A sheet of PdPtS2Se2 (+1.5% uniaxial strain along the shortest lattice vector) was studied in HSE06@PBE (remark: doubtful), where its ionization potential (IP) equals 6.4 eV.

orthorhombic Cu2NiPt in Pmm2, #25 was studied in DFT-PBE, where its net magnetization equals 0.1 Bohr magnetons per atom.